First-principles data

Within GGA-PBEsol, Sr2ZnCd3Sn2Si2 (C2) (remark: without LO-TO splitting) is found to have an ω_max(Γ) of 309 1/cm.
the sodium aluminum oxide NaAlO2 (P41212) was studied in r²SCAN (remark: without LO-TO splitting), where its ω_max(Γ) equals 880 1/cm.
Within HSE, ordered Si0.1Ge0.9 (I-4m2) (uniaxial strain ε = -0.8% along [110]) (remark: without LO-TO splitting) is found to have an ω_max(Γ) of 405 1/cm.
Within PET-OMat-S (machine-learned potential), the Zr-Ag-Au compound ZrAgAu (I4mm) (in the TiAgAu lattice) (remark: without LO-TO splitting) is found to have an ω_max(Γ) of 226 1/cm.